DFT results

Y8PdGe3Te4 (space group R-3m) was studied in r²SCAN+rVV10, where its real part of the dielectric function at 633 nm equals 6.7 and its imaginary part of the dielectric constant at a wavelength of 633 nm equals 11. Within DFT-r2SCAN, orthorhombic Pr2SiO4Te (remark: 4f levels left out) is found to have an energy above the ground-state hull of 0.0 meV per atom, a D_calc of 6.34 g cm⁻³ and a DFT+SOC formation energy of -3.145 eV atom⁻¹. Measurements on Pr2SiO4Te (β, monoclinic) find a density of 5.981 g/cm³ (single crystal, calculated from X-ray cell). SnVSe2 (space group P-6m2) was studied in DFT-r2SCAN, where its magnetic moment equals 0.00 μB per atom. Within DFT-r2SCAN, Ba4AgBi3O12 (space group Im-3m) is found to have a λ_dip (reflectance) of 700 nm and a reflectivity at the dip of 16 %. Within DFT-r2SCAN, Eu2MgH6 (space group P-3m1) is found to have a spontaneous magnetization of 1.60 T. Within DFT-r2SCAN, K3NpO4(O2)2 (space group P21/c) is found to have a K 3p orbital occupancy per atom of 6.0, an occupied K 3p band center relative to the valence band maximum of -12.69 eV, a Np 6d orbital occupancy per atom of 1.7, an occupied Np 6d band center relative to the valence band maximum of -4.06 eV, a Np 5f orbital occupancy per atom of 3.7 and an occupied Np 5f band center relative to the valence band maximum of -2.63 eV. Sc4PdZn2Ga (space group R-3m) was studied in DFT-r2SCAN, where its average atomic basin volume of scandium from Bader analysis equals 11.8 Å^3, its average atomic basin volume of palladium from Bader analysis equals 27.9 Å^3, its average atomic basin volume of zinc from Bader analysis equals 22.5 Å^3 and its average atomic basin volume of gallium from Bader analysis equals 26.5 Å^3. Rb3Tl2O4 (space group C2/c) was studied in DFT-r2SCAN, where its g(E_F) equals 0.19 per eV per atom. Within DFT-r2SCAN, Y2ScSe3 (space group Immm) is found to have a resistivity–mean free path product along the worst axis of 13.6 ×10⁻¹⁶ Ω m². Sc4SbAs2Se (space group P2/m) was studied in DFT-r2SCAN, where its Sc 3d orbital occupancy per atom equals 1.8, its Sc 3d-band center vs. E_F (occupied states) equals -3.01 eV, its Sb 5s orbital occupancy per atom equals 1.6, its Sb 5s-band center vs. E_F (occupied states) equals -9.86 eV, its Sb 5p orbital occupancy per atom equals 4.0 and its Sb 5p-band center vs. E_F (occupied states) equals -2.87 eV. Cs2FeCuH6 (space group P-3m1) was studied in r²SCAN with spin–orbit coupling, where its Fe orbital moment for magnetization along [0.50 1 0.96] equals 0.029 μ_B and its local orbital moment on Fe for spin quantisation along the a axis equals 0.009 μ_B. Within r²SCAN with spin–orbit coupling, CsAgSnCl6 (space group P312) is found to have a valence-band spin splitting of 15 meV, a valence-band linear Rashba/Dresselhaus spin-splitting coefficient of 0.07 eV Å and a magnitude of the conduction-band spin splitting of 0.00 meV. Ti4Ta4W3 (space group C2/m) was studied in DFT-r2SCAN, where its volume scaling exponent of the magnetic moment equals 17.9 and its hydrostatic bulk modulus equals 187 GPa. Within DFT-r2SCAN, double half-Heusler Ti2FeNiSb2 (space group I-42d) is found to have a dE_g/dP of 3.9 meV/GPa, a calculated derivative of the band gap with respect to ln V of -0.58 eV, a calculated derivative of the smallest direct gap with respect to ln V of -1.17 eV and a hydrostatic bulk modulus of 148 GPa. Within r²SCAN+rVV10, SrSeO3 (space group P21/c) is found to have an energy above the ground-state hull of 71 meV per atom, a cohesive energy of 4.68 eV atom⁻¹ and a D_calc of 4.76 g cm⁻³. Within DFT-r2SCAN, ErZrSb (space group I4/mmm) is found to have an average imaginary part of the interband relative permittivity (800–2500 nm) of 25. The 193Ir Mössbauer spectrum of PdIrO4 (space group I41md) was studied in DFT-r2SCAN, where its Ir isomer shift δ (vs. Ir metal) equals -0.51 mm/s. Within DFT-r2SCAN, Sr2GaSn (space group P21/m) is found to have an elastic tensor component C46 of 2.7 GPa. Sr2Ag2Au (space group C2/m) was studied in DFT-r2SCAN, where its resistivity–mean free path product along the worst axis equals 32.1 ×10⁻¹⁶ Ω m². Within r²SCAN with spin–orbit coupling, Sr2SnSe4 (space group Ama2) is found to have a valence-band spin splitting of 0.00 meV, a valence-band linear Rashba/Dresselhaus spin-splitting coefficient of 0.08 eV Å and a magnitude of the conduction-band spin splitting of 0.00 meV. hexagonal diamond Si (space group P63/mmc) was studied in r²SCAN shifted to the HSE06 gap, where its refractive index at 589 nm (E ⊥ c) equals 3.72 and its n_c(589 nm) equals 3.92. Experiment gives Si (Fd-3m) a refractive index of 3.42 (mid-infrared). CuF (space group I41/amd) was studied in DFT-r2SCAN, where its electron effective mass in the ab plane equals 1.9 m₀ and its electron mass parallel to the c-axis equals 1.3 m₀. BaNiFeF7 (space group Cc) was studied in r²SCAN+U, where its Néel temperature equals 33 K, its molecular-field ordering temperature equals 118 K, its Weiss temperature equals -118 K, its spin wave (SW) bandwidth W_SW equals 14 meV, its maximum magnon velocity equals 4.1 km s⁻¹ and its magnon velocity (minimum) equals 1.8 km s⁻¹. La3Cu3Sb4 (space group I-43d) was studied in DFT-r2SCAN, where its mean atomic volume equals 24.2 Å³/atom.